DFT results

According to MEAM (force field), the rhombohedral Pd3Co5(11-20) surface [No. 160] (film 3.9 angstroms in thickness) has a surface energy of 2.0 J/m2.
At the MACE-MPA-0 (machine-learned potential) level, the monoclinic Pt2MgSi2(010) surface [No. 12] (film 3.4 angstroms in thickness) shows a surface energy of 1.7 J/m2.
At the r2SCAN+D3(BJ) level, the (110) surface of Rh8Al [I4/mmm] (17.0 Å film) (remark: doubtful: it includes the strain energy of another functional's geometry) shows a surface energy of 2.9 J/m2.
At the MACE-MPA-0+D3(BJ) (machine-learned potential) level, the monoclinic ZrNa2Se3(010) surface [No. 12] (film 6.0 angstroms in thickness) shows a surface energy of 0.9 J/m2.
According to SevenNet-0+D3(BJ) (machine-learned potential), the orthorhombic HgCd2Te3(100) surface [No. 36] (film 13.8 angstroms in thickness) has a surface energy of 0.3 J/m2.
According to DFT (r2SCAN), the tetragonal UNa4O5(001) surface [No. 87] (film 9.2 angstroms in thickness) has a surface energy of 0.6 J/m2.
At the DFT (r2SCAN) level, the (110) surface of Ta2WC3 [I4/mmm] (8.8 Å film) shows a surface energy of 1.5 J/m2.
According to DFT (r2SCAN), the orthorhombic Ni3Rh2(001) surface [No. 71] (film 19.2 angstroms in thickness) has a surface energy of 2.2 J/m2.
According to hybrid DFT (HSE06), the (10-10) surface of Rb2NaP [P63/mmc] (13.7 Å film) (remark: doubtful: it includes the strain energy of another functional's geometry) has a surface energy of 0.4 J/m2.
At the r2SCAN+D3(BJ)-ATM level, the orthorhombic Ag5Pd6Mg(010) surface [No. 65] (film 18.0 angstroms in thickness) shows a surface energy of 1.5 J/m2.
According to MACE-MPA-0+D3(BJ) (machine-learned potential), the monoclinic Al2In3P5(100) surface [No. 5] (film 9.0 angstroms in thickness) has a surface energy of 1.5 J/m2.
At the MACE-MPA-0 (machine-learned potential) level, the orthorhombic cadmium orthosilicate(001) surface [No. 70] (film 5.9 angstroms in thickness) shows a surface energy of 0.7 J/m2.
According to HSE12s, the orthorhombic BaNCOI(001) surface [No. 62] (film 11.8 angstroms in thickness) (remark: doubtful: it includes the strain energy of another functional's geometry) has a surface energy of 0.3 J/m2.
At the SOGGA level, the tetragonal NpOSe(100) surface [No. 129] (film 9.5 angstroms in thickness) (remark: doubtful: it includes the strain energy of another functional's geometry) shows a surface energy of 1.2 J/m2.
According to hybrid DFT (HSE06), the tetragonal Ag2Gd(110) surface [No. 139] (film 13.0 angstroms in thickness) (remark: doubtful: it includes the strain energy of another functional's geometry) has a surface energy of 0.9 J/m2.
According to HISS, the tetragonal Al2CuNi3(110) surface [No. 123] (film 4.1 angstroms in thickness) (remark: doubtful: it includes the strain energy of another functional's geometry) has a surface energy of 1.8 J/m2.
According to EAM (force field), the hexagonal AlAgZr(11-20) surface [No. 194] (film 6.8 angstroms in thickness) has a surface energy of 1.1 J/m2.
At the PET-OMat-S (machine-learned potential) level, the orthorhombic HfSiC2(010) surface [No. 26] (film 12.4 angstroms in thickness) shows a surface energy of 1.9 J/m2.
At the MACE-MPA-0 (machine-learned potential) level, the (11-20) surface of NaYSSe [R3m] (8.0 Å film) shows a surface energy of 0.7 J/m2.
According to DFT (PBEsol), the (10-11) surface of TiAu3Zn3 [R-3] (11.0 Å film) has a surface energy of 0.9 J/m2.
At the hybrid DFT (HSE06) level, the orthorhombic Al3BP3As(100) surface [No. 25] (film 9.2 angstroms in thickness) shows a surface energy of 0.8 J/m2.
According to HISS, the monoclinic Bi2SO6(001) surface [No. 15] (film 7.8 angstroms in thickness) (remark: doubtful: it includes the strain energy of another functional's geometry) has a surface energy of 0.3 J/m2.
According to DFT (PBEsol), the orthorhombic Sn2Ta(010) surface [No. 70] (film 7.3 angstroms in thickness) has a surface energy of 1.4 J/m2.
According to OFR2, the (100) surface of Ag2Al [C2/m] (19.8 Å film) (remark: doubtful: it includes the strain energy of another functional's geometry) has a surface energy of 1.1 J/m2.
At the DFT (r2SCAN) level, the orthorhombic HfAs(110) surface [No. 63] (film 10.0 angstroms in thickness) shows a surface energy of 1.6 J/m2.
According to HSEsol, the trigonal ReAcMgO6(11-20) surface [No. 149] (film 7.9 angstroms in thickness) (remark: doubtful: it includes the strain energy of another functional's geometry) has a surface energy of 1.0 J/m2.
At the MACE-MPA-0+D3(BJ) (machine-learned potential) level, the monoclinic BiCuSrS3(010) surface [No. 11] (film 7.9 angstroms in thickness) shows a surface energy of 0.8 J/m2.
At the DFT (LDA) level, the tetragonal InCuAg4(110) surface [No. 123] (film 8.4 angstroms in thickness) (remark: doubtful: it includes the strain energy of another functional's geometry) shows a surface energy of 1.2 J/m2.
At the PET-OMAD-S (machine-learned potential) level, the tetragonal Rh8W(100) surface [No. 139] (film 8.1 angstroms in thickness) shows a surface energy of 2.7 J/m2.
According to r2SCAN+SOC, the (11-20) surface of Ti4SiC2Sb [P-6m2] (7.8 Å film) (remark: doubtful: it includes the strain energy of another functional's geometry) has a surface energy of 1.9 J/m2.
At the mBEEF level, the (0001) surface of Mn3Ni [P63/mmc] (7.8 Å film) (remark: doubtful: it includes the strain energy of another functional's geometry) shows a surface energy of 2.9 J/m2.
According to DFT (LDA), the (100) surface of VPt7 [I4/mmm] (5.8 Å film) (remark: doubtful: it includes the strain energy of another functional's geometry) has a surface energy of 2.9 J/m2.